NaSr2LaTi4O12 (P-42m), neutral Na-on-Ti antisite, 40-atom cell, from the pure elements by SevenNet-l3i5 (machine-learned potential) -> formation energy 10.56 eV
W4Nb (I4/mmm), neutral niobium vacancy (V_Nb), 25-atom supercell, Nb-rich conditions by DFT-PBEsol -> formation energy 4.88 eV
AuRbSe (Cmcm), neutral rubidium on the gold site (Rb_Au), +1.5% biaxial (001) strain, 24-atom supercell, elemental reference states by DFT-PBEsol -> formation energy -0.24 eV
spinel dizinc stannate, neutral oxygen vacancy (V_O), 28-atom cell, chemical potentials of the pure elements by DFT (r2SCAN) -> formation energy 2.97 eV
rock-salt hafnium(III) nitride (Fm-3m), neutral boron interstitial (B_i), 32-atom supercell, N-rich conditions by SevenNet-0 (machine-learned potential) -> formation energy 2.92 eV
TaWN2 (Pmm2), neutral H interstitial, 24-atom cell, from the pure elements by MACE-MPA-0 (machine-learned potential) -> formation energy 0.73 eV
YLiS2 (R-3m), neutral copper interstitial (Cu_i), 28-atom cell, chemical potentials of the pure elements by DFT-PBE (remark: doubtful: it includes the strain energy of another functional's geometry) -> formation energy 1.84 eV
Al6Zn (R-3m), neutral nitrogen interstitial (N_i), 28-atom supercell, Al-rich conditions by DFT (LDA) (remark: doubtful: it includes the strain energy of another functional's geometry) -> formation energy -2.06 eV